First-principles data

## HfZrCu6(11-20) surface (R-3, no. 148), 11.1 Å film
DFT-HSE06 results
calculated bandgap: 0.00 eV

## BeZn2S3 (Imm2), (010) surface, 5.5 Å film
DFT-HSE06 results
calculated bandgap: 3.60 eV

## Sc6Pd2GaSn3 (I4mm, no. 107)
DFT-HSE06 results
calculated bandgap: 0.00 eV

## TiSi (Cmmm), (100) surface, 5.4 Å film
HSEsol results
calculated bandgap: 0.00 eV
lab value: bulk TiSi (Pnma): band gap = 0 eV (metallic, no gap)

## RuBi2 (Pnnm)
WC results
calculated bandgap: 0.00 eV

## SrCu2AsSb(100) surface (P4/nmm, no. 129), 6.6 Å film
DFT-HSE06 results
calculated bandgap: 0.00 eV

## Y2ScZr3N6(010) surface (C2/m, no. 12), 14.7 Å film
DFT-HSE06 results
calculated bandgap: 0.00 eV

## BaFeRhP2 (I-4m2), (100) surface, 7.7 Å film
DFT-HSE06 results
calculated bandgap: 0.00 eV